Computed values

We ran r2SCAN on monoclinic Ti₄N₃SO (No. 8) (+0.8% biaxial strain in the (001) plane) and found that its density of states within about 0.2 eV of the Fermi level is 0.404 states/eV per atom, its energy relative to the unstrained cell is 1.713 meV/atom and its mean in-plane stress, positive in tension is 3.113 GPa.
When L12 TaCo3 (Pm-3m) (+0.75% shear strain between [001] and [110]) is calculated with MS0, the density of states within about 0.2 eV of the Fermi level is 0.535 states/eV per atom, the mean Fermi velocity is 3.228 10⁵ m/s, the energy relative to the unstrained cell is 0.406 meV/atom and the shear stress is 1.505 GPa.
We ran vdW-DF3-opt1 on Ru3Pt (Imm2) and found that its density of states within about 0.2 eV of the Fermi level is 1.088 states/eV per atom and its mean Fermi velocity is 3.883 10⁵ m/s.
We ran HSE06 on orthorhombic Ba₂CuP₂ (No. 36) (+4.5% shear strain between [100] and [001]) (remark: doubtful: the run may have ended in a false, metastable or unconverged electronic or spin state) and found that its density of states within about 0.2 eV of the Fermi level is 0.397 states/eV per atom.